{"formula": "TaCo6Al5", "sg": "Cmmm, no. 65", "case": "(010) surface, slab thickness = 6.1 Å", "xc": "MACE-MPA-0 (machine-learned potential)", "specific surface energy [J m-2]": 1.9}
{"formula": "HfSnGe2O8", "sg": "Imm2, no. 44", "case": "(100) surface, slab thickness = 9.8 Å", "xc": "r2SCAN+D3(BJ)", "specific surface energy [J m-2]": 1.3}
{"formula": "calcium metavanadate (CaV2O6)", "sg": "C2/c, no. 15", "case": "(110) surface, slab thickness = 14.0 Å", "xc": "DFT-r2SCAN", "specific surface energy [J m-2]": 0.5}
{"formula": "FeCoPdNi", "sg": "P4mm", "case": "(110) surface, 5.4 Å film", "xc": "EAM (force field)", "specific surface energy [J m-2]": 1.8}
{"formula": "MgMn2Rh3", "sg": "P4/mmm, no. 123", "case": "(110) surface, slab thickness = 8.5 Å", "xc": "r2SCAN+rVV10", "remark": "doubtful: it includes the strain energy of another functional's geometry", "specific surface energy [J m-2]": 2.2}
{"formula": "BaPd5Ga2", "sg": "Immm", "case": "(010) surface, 10.6 Å film", "xc": "PET-OMat-S (machine-learned potential)", "specific surface energy [J m-2]": 1.0}
{"formula": "Sr4PbS5", "sg": "I4/m, no. 87", "case": "(110) surface, slab thickness = 13.3 Å", "xc": "DFT-HSE06", "specific surface energy [J m-2]": 0.6}
{"formula": "FeCo8Ni3", "sg": "P-31m", "case": "(10-10) surface, 3.7 Å film", "xc": "optB88-vdW", "remark": "doubtful: it includes the strain energy of another functional's geometry", "specific surface energy [J m-2]": 3.0}
{"formula": "Al2Cu", "sg": "P21/m", "case": "(010) surface, 5.6 Å film", "xc": "DFT-HSE06", "remark": "doubtful: it includes the strain energy of another functional's geometry", "specific surface energy [J m-2]": 1.0}
{"formula": "Gd2B3C2", "sg": "Cmmm, no. 65", "case": "(010) surface, slab thickness = 6.8 Å", "xc": "SevenNet-l3i5 (machine-learned potential)", "specific surface energy [J m-2]": 2.6}
{"formula": "Y2RhSn", "sg": "P21/m, no. 11", "case": "(010) surface, slab thickness = 7.7 Å", "xc": "optB88-vdW", "remark": "doubtful: it includes the strain energy of another functional's geometry", "specific surface energy [J m-2]": 1.3}
{"formula": "HfNi4P2", "sg": "P42/mnm, no. 136", "case": "(001) surface, slab thickness = 8.8 Å", "xc": "MACE-MPA-0 (machine-learned potential)", "specific surface energy [J m-2]": 2.0}